DFT results

PET-OMat-S (machine-learned potential) gives Fe$_2$CoNi$_4$ in R3m (remark: without LO-TO splitting) a highest optical phonon frequency at Γ of 292 1/cm. DFT-PBEsol predicts that Zr$_6$Ru$_5$Pd in Immm (remark: without LO-TO splitting) has a highest optical phonon frequency at Γ of 244 1/cm. PET-OMat-S (machine-learned potential) predicts that V$_2$CoNiSi$_2$ in R$\bar{3}$m (remark: doubtful: it relaxed to a cell whose proportions differ from the given one's by over 8%; without LO-TO splitting) has a highest optical phonon frequency at Γ of 341 1/cm. DFT-PBEsol predicts that Cs2K2OsO4 in C2/m (remark: without LO-TO splitting) has a highest optical phonon frequency at Γ of 733 1/cm. PET-OMat-S (machine-learned potential) predicts that Y2PtIn in P4/mmm (remark: without LO-TO splitting) has a highest optical phonon frequency at Γ of 185 1/cm. PET-OMat-S (machine-learned potential) predicts that RbLiTeCl$_6$ in P312 (remark: without LO-TO splitting) has a highest optical phonon frequency at Γ of 288 1/cm. PET-OMat-S (machine-learned potential) predicts that HfTiNbSi6 in Imm2 (remark: without LO-TO splitting) has a highest optical phonon frequency at Γ of 329 1/cm. DFT-PBEsol gives FrKI2 in R-3m (remark: without LO-TO splitting) a highest optical phonon frequency at Γ of 103 1/cm.